DFT results

When the Ru-C pair (Ru on Cu's site and interstitial C) in Cu (Fm-3m) (108-site supercell, 3.10 Å apart, sharing 3 host neighbours, C beside 6 Cu) is calculated with r²SCAN (remark: not checked against measurements; may not be converged with the k-mesh), the E$_{b}$ (positive if bound) is -0.026 eV.
When LiPd (P$\bar{6}$m2) is calculated with RPBE (remark: not checked against measurements), the square of the intraband plasma energy along the a axis is 45.3 eV² and the ħ²ω_p² (Drude, E ∥ c) is 11.3 eV².
When ScPdGa (Pnma) (r2SCAN structure, axes b < a < c) is calculated with PBEsol + Boltzmann transport with a constant relaxation time (remark: the same calculation in r2SCAN missed its lab check on Hall coefficients for a constant mean free path; a component's sign depends on the scattering that is assumed; so anisotropic that a polycrystal's value can lie far from the mean), the initial slope dρ_H/dB of the ordinary Hall resistivity for B ∥ a at 295 K (negative if electron-like) is 4.39 ×10⁻¹⁰ m³/C, the ordinary R$_{H}$ at 295 K (H ∥ b, low-field limit, negative if electron-like) is 1.16 ×10⁻¹⁰ m³/C, the low-field ordinary R$_{H}$ (295 K, H ∥ c) is 0.571 ×10⁻¹⁰ m³/C and the ordinary Hall coefficient R$_{0}$ in the weak-field limit at 295 K, averaged over directions (negative for electron-like carriers) is 2.04 ×10⁻¹⁰ m³/C.
We ran ωB97M-V/SMD//B3LYP-D4 on the formation of GeF$_{4}$ and GeH$_{4}$ from HF and GeF$_{3}$(GeH$_{3}$) in aqueous solution (1 M undissociated species in pure water, implicit solvent only) (remark: checked against only a few measurements; the continuum hydrates HF too weakly) and found that its reaction free energy at 25 °C is 34.7 kJ/mol and its electronic reaction energy is 44.6 kJ/mol.
When an Al–N defect pair (Al$_\text{Ge}$–N$_\text{Ge}$) in germanium (at the measured lattice, charge -2, atom: Al with 1 N at 1.87 Å and 3 Ge at 2.49 to 2.54 Å, part of the defect) is calculated with PBEsol ΔSCF on r²SCAN geometries (remark: such values missed their lab check, which had only other elements; one k-point can split like atoms by about 0.3 eV), the Al 2p core-level shift with respect to Al_Ge in the -1 charge state is 0.49 eV.
When P at the Σ5 (001) twist grain boundary in fcc Rh (1 solute atom per 0.72 nm²) is calculated with PBEsol (remark: the same calculation in r2SCAN missed its lab check), the solute segregation energy to the lowest-energy site from a substitutional site in bulk Rh (negative if bound) is -1.17 eV.
We ran r²SCAN with half a core hole on an O atom (of a hydroxyl; neighbours Ga at 1.86 Å (which has 4 O), Ga at 1.92 Å (6 O); H at 0.996 Å; 1.0 Å from the defect) at interstitial H (charge +1; as a hydroxyl; nearest metals Ga at 2.3 Å, Ga at 2.4 Å, Ga at 2.6 Å, Zn at 2.7 Å and In at 2.7 Å) in amorphous In-Ga-Zn oxide (In:Ga:Zn = 2:2:1) (remark: such values missed their lab check; a learned potential made the glass) and found that its O K-edge NEXAFS onset shift referenced to the same atom without the defect is 2.52 eV and its O K-edge absorption centroid shift relative to the same atom without the defect is 1.75 eV.
When the gas-phase dissociative electron attachment e⁻ + WCl5(OEt) → WCl4(OEt)⁻ + Cl is calculated with ωB97M-V//ωB97X-D3(BJ) (remark: not checked against measurements; far from the other functionals), the 0 K thermochemical threshold energy is -0.89 eV.
We ran ωB97M-V/SMD//B3LYP-D4 with 12 explicit outer waters on [Cu(H$_{2}$O)$_{6}$]²⁺ + CH$_{4}$N$_{2}$S ⇌ [Cu(CH$_{4}$N$_{2}$S)(H$_{2}$O)$_{5}$]²⁺ + H$_{2}$O in water (ligand, in any protonation state: thiourea) (remark: this method missed its lab check; the method's mean absolute error on like measurements is 1.8 log units; a structure keeps a stray imaginary mode) and found that its log10 of the complex formation constant at 25 °C is 3.0 and its standard free energy of reaction (ΔG°_r, 25 °C) is -17.0 kJ/mol.
We ran r²SCAN on S solute atom at an Ir lattice site, coherent TB on (111), in iridium (Fm$\bar{3}$m) (remark: this method missed its lab check; a lower structure may be missing) and found that its Δγ per 1% of sites (dilute random solution estimate) is -10.1 mJ/m².
When thallium monotelluride (I4/mcm) (relaxed using the r2SCAN functional) is calculated with r²SCAN+SOC + Boltzmann transport with a constant relaxation time (remark: the same calculation in r2SCAN missed its lab check on Hall coefficients for a constant mean free path; without dispersion, so weakly bound layers or chains may lie too far apart; a component's sign depends on the scattering that is assumed; so anisotropic that a polycrystal's value can lie far from the mean), the initial slope dρ_H/dB of the ordinary Hall resistivity for B ∥ a at 295 K (negative if electron-like) is -12.5 ×10⁻¹⁰ m³/C, the low-field ordinary R$_{H}$ (295 K, H ∥ c) is 47.2 ×10⁻¹⁰ m³/C and the ordinary Hall coefficient R$_{0}$ in the weak-field limit at 295 K, averaged over directions (negative for electron-like carriers) is 7.36 ×10⁻¹⁰ m³/C.
We ran scalar-relativistic MP2 on an isolated neutral Co–Rb atom pair (lowest-energy electronic solution found, vs. two non-interacting atoms) (remark: not checked against measurements) and found that its V(r = 2.2 Å) is 0.105 eV and its V(r = 2.4 Å) is -0.461 eV.
We ran r²SCAN with HSE06 band edges on Si on F's site in alpha-AlF3 (R-3c) (remark: the host's gap may be too narrow) and found that its trap level E$_{t}$ − E$_{v}$ (0/+1) is 7.02 eV, its trap depth E$_{c}$ − E$_{t}$ (0/+1) is 3.49 eV, its trap level E$_{t}$ − E$_{v}$ (-1/0) is 8.42 eV, its trap depth E$_{c}$ − E$_{t}$ (-1/0) is 2.09 eV, its trap level E$_{t}$ − E$_{v}$ (-2/-1) is 9.45 eV and its trap depth E$_{c}$ − E$_{t}$ (-2/-1) is 1.07 eV.
We ran r²SCAN on an O atom (bonded to 2 In and 2 Ga; 2.37 Å from the defect) at an O vacancy holding two H (charge +2; as one H on metal and a hydroxyl; the missing O was bonded to 2 In, 1 Ga and 1 Zn; nearest metals Zn at 2.0 Å, Ga at 2.1 Å, In at 2.5 Å, In at 2.9 Å and Ga at 3.2 Å) in amorphous 1:2:1 indium-gallium-zinc oxide (remark: not checked against measurements; a learned potential made the glass; without the cell's charged background, about 0.2 eV higher per unit of positive charge; with the core hole its sign may differ) and found that its initial-state O 1s core-level shift (CLS) from the mean O binding energy in the defect-free film is 0.37 eV and its change in the atom's initial-state O 1s binding energy on introducing the defect is 0.39 eV.
We ran RPBE//r²SCAN+rVV10 on the removal of one surface atom as PF3(g) on F adsorbed on clean InP(110), coverage 4.1 nm⁻² (lateral cell area of 1.47 nm²) (remark: not checked against measurements; a rebuilt layer, which a real surface needn't reach; an upper bound) and found that its lowest removal energy found among the sites, with any ligands supplied by the surface is -0.07 eV.
We ran PBE0-D3(BJ)//ωB97X-D3(BJ) on dissociative electron attachment to gas-phase CrCl$_{3}$ yielding Cl⁻ and CrCl$_{2}$ (remark: not checked against measurements) and found that its 0 K thermochemical threshold energy is -0.57 eV.
We ran transition-state theory on optB88-vdW//r²SCAN+rVV10 on isopropoxodimethylaluminium adsorbed on bare tungsten(110) (lateral cell area: 1.13 nm²) (remark: not checked against measurements) and found that its E$_{a}$(molecular desorption, 250 °C) in the Arrhenius rate law is 2.53 eV, its lg(k$_{des}$/s⁻¹), molecular desorption, T = 150 °C is -10.2, its lg(k$_{des}$/s⁻¹), molecular desorption, T = 250 °C is -4.4, its lg(k$_{des}$/s⁻¹), molecular desorption, T = 350 °C is -0.5 and its lg(k$_{des}$/s⁻¹), molecular desorption, T = 450 °C is 2.3.
When an isolated neutral C–Nb atom pair (lowest-energy electronic solution found, vs. two non-interacting atoms) is calculated with scalar-relativistic ωB97M-V (remark: not checked against measurements), the V(r = 1.5 Å) is -4.445 eV.
We ran HSE06-D3(BJ)//r²SCAN+rVV10 with a CCSD(T) cluster correction on the etch step (*Si)2(*SiF)Si• + F2(g) → (*Si)2(*SiF)SiF + F(g) (the dangling bond taking F from F2) on mono-F-terminated Si(100)-(2×1) (one F bonded to each dimer atom) (lateral cell area of 1.18 nm²) (remark: not checked against measurements; other bonds change too; the path was followed in a higher electronic state) and found that its reaction energy before product desorption, relative to the separated reactants is -7.72 eV and its energy of the desorbed gaseous product relative to its adsorbed state is 3.53 eV.
We ran PBE0-D3(BJ)//ωB97X-D3(BJ) on the gas-phase dipolar dissociation e⁻ + P(SiH$_{3}$)$_{3}$ → P(SiH$_{3}$)$_{2}$⁻ + SiH$_{3}$⁺ + e⁻ (remark: not checked against measurements) and found that its 0 K thermochemical threshold energy is 9.03 eV.
We ran r²SCAN on a Zn atom (bonded to 4 O; 2.44 Å from the defect) at interstitial H (charge -1; as a hydroxyl; nearest metals Zn at 2.4 Å, Zn at 2.4 Å, Zn at 2.5 Å, In at 2.7 Å and Ga at 2.8 Å) in InGaZnO$_{4}$ (amorphous) (remark: such values missed their lab check; a learned potential made the glass; metals trap two of the electrons, and in HSE06 such forms are almost never as stable as charge +1; includes a lasting rearrangement of the glass) and found that its nuclear quadrupole coupling constant C_Q of ⁶⁷Zn is 18.3 MHz and its quadrupolar asymmetry parameter η$_{Q}$ is 0.61.
We ran HSE06-D3(BJ)//r²SCAN+rVV10 on the reaction Mo(PhEt)2 → Mo(PhEt)* + PhEt (Mo(PhEt)2 = bis(ethylbenzene)molybdenum) on amorphous Ta$_{2}$O$_{5}$ with 4.7×10¹⁴ OH/cm² (lateral cell area: 1.27 nm²) (remark: not checked against measurements; one patch of a glass that a learned potential made; the slab has a lower form) and found that its reaction energy from the separated reactants to the separated products is 0.08 eV.
We ran r²SCAN+rVV10 on the reaction O-SiHCl2* + H2O → O-SiHCl(OH)* + HCl (co-reactant's ligand exchange; following O-H* + SiHCl3 → O-SiHCl2* + HCl; the grafted Si is bonded to one O of the surface) on hydroxylated α-cristobalite SiO$_{2}$(101) with 4.9 single silanols per nm² (1.63 nm² slab cell) (remark: not checked against measurements) and found that its ΔE$_{ads}$ before reaction (negative if bound) is -0.67 eV, its reaction energy from separated reactants to separated products is -0.41 eV, its reaction energy ΔE, separated reactants → adsorbed products (before desorption) is -0.76 eV and its energy needed to release the adsorbed product into the gas phase is 0.35 eV.
We ran r²SCAN on 4 atomic planes of hcp Ru(0001) sandwiched between two fcc Cu(111) electrodes (bottom-up layer order, 13:12:13 surface meshes in the common cell, largest strain 1.8%, in-plane misorientation of close-packed rows 16° between layers 1 and 2 and 16° between layers 2 and 3, crystal axes of the two leads aligned) (remark: an idealized interface) and found that its areal Bader charge density of the bottom Cu is 0.3 e/nm², its net Bader charge per unit area of the Ru is -0.5 e/nm² and its top Cu net Bader charge per unit interface area is 0.3 e/nm².
We ran HSE06 on r²SCAN geometries on a Ga atom (bonded to 5 O; 2.39 Å from the defect) at an O vacancy holding two H (charge +2; as one H on metal and a hydroxyl; the missing O was bonded to 1 In and 3 Ga; nearest metals Ga at 1.9 Å, Ga at 2.2 Å, Ga at 2.3 Å, In at 2.5 Å and Ga at 3.6 Å) in a-InGaO (In:Ga = 1:5) (remark: such values missed their lab check; a learned potential made the glass) and found that its NQCC C_Q for Ga-71 is -30.7 MHz.
When a substitutional Nb impurity at the Ga site in β-gallium oxide (C2/m) (octahedral Ga site, +2 charge state, free-carrier scattering neglected, defect concentration 1×10²⁰ cm⁻³, directionally averaged) is calculated with HSE06 (partly with r²SCAN force constants) + T-matrix and Boltzmann transport (remark: the same calculation in r2SCAN missed its lab check on dopants that give free carriers; the defect's scattering is probably a little low), the phononic thermal conductivity k$_{ph}$ at 200 K is 20.4 W m-1 K-1, the phononic thermal conductivity k$_{ph}$ at 400 K is 10.1 W m-1 K-1 and the phononic thermal conductivity k$_{ph}$ at 600 K is 6.90 W m-1 K-1.
When the aqueous cleavage of the Si-Si bond of SiH2(OH)-Si(OH)3 (a cluster model of silicon) by water (3 further explicit waters, in pure water, an alternative to the lowest path found, associative path) is calculated with ωB97M-V/SMD//B3LYP-D4 (remark: this method missed its lab check), the Gibbs energy of activation at 25 °C taken as the largest increase from the reactants or any preceding minimum is 116.6 kJ/mol.
We ran DD-r²SCAN on the Ru interstitial in monoclinic hafnium oxide (P2$_{1}$/c) (energetically preferred configuration in each charge state) (remark: the supercell may bias an open shell's anisotropy; not checked against measurements) and found that its sensitivity of the defect formation energy to biaxial tensile strain in the (001) plane, charge state +1, electron chemical potential at the VBM is -158 meV/% and its strain coefficient of the formation energy for uniaxial stress along [100], tension positive, charge state q = +1, E$_{F}$ = VBM is -74 meV/%.
When the gas-phase dissociative ionization e⁻ + Ga(CF3)2 → Ga(CF3)⁺ + CF3 + 2 e⁻ is calculated with B2GP-PLYP-D3(BJ)//ωB97X-D3(BJ) (remark: not checked against measurements), the 0 K thermochemical threshold energy is 9.58 eV.
When the reaction SiH3* → SiH2* + H* on Si-terminated TiSi(210) (axes b < c < a) is calculated with rev-vdW-DF2, the breaking Si-H bond distance at the TS is 1.98 Å, the magnitude of the TS imaginary frequency with the slab atoms held fixed is 575 cm⁻¹, the net Bader charge on the adsorbate in the activated complex is -0.64 e and the ΔZPE‡ (forward) is -0.08 eV.
We ran rev-vdW-DF2 on WCl$_{2}$* + H* → WCl* + HCl* on Si-terminated tetragonal WSi$_{2}$(112) and found that its breaking W-Cl bond distance at the TS is 3.29 Å, its d$_{TS}$(Cl-H), forming bond is 1.35 Å, its magnitude of the TS imaginary frequency with the slab atoms held fixed is 47 cm⁻¹, its net Bader charge on the adsorbate in the activated complex is -0.11 e and its ΔZPE‡ (forward) is -0.03 eV.
When the reaction Al* + 3 F* + 2 Al(CH3)3(g) → Al vacancy + 3 AlF(CH3)2(g) at a top Al atom (originally bonded to 3 O and 3 F) on fluorinated (0001)-oriented alpha-phase Al$_{2}$O$_{3}$, fluorine areal density 15.3×10¹⁴ cm⁻² (lateral cell area of 1.37 nm²) is calculated with ωB97M-V//r²SCAN+rVV10 (remark: r2SCAN+rVV10 missed its lab check on which materials etch), the overall reaction energy per removed atom is 4.11 eV.